{"formula": "NaO", "sg": "Immm", "case": "-3.6% biaxial strain in the (010) plane, other dimensions held", "xc": "GW (G0W0@PBE)", "theoretical band gap [eV]": 5.16}
{"formula": "O3Sn2Zn", "sg": "#12", "xc": "rev-vdW-DF2", "theoretical band gap [eV]": 1.34}
{"formula": "O6Si2Sn", "sg": "#5", "case": "-1.5% uniaxial strain along [100]", "xc": "DFT-HSE06", "theoretical band gap [eV]": 5.25}
{"formula": "ordered Mg0.5Zn0.5O", "sg": "#187", "case": "-1.5% biaxial strain in the (10-10) plane", "xc": "DFT-HSE06", "theoretical band gap [eV]": 2.93, "experiment": "Mg0.5Zn0.5O (alloy): band gap = 4.5 eV (film, metastable solid solution)"}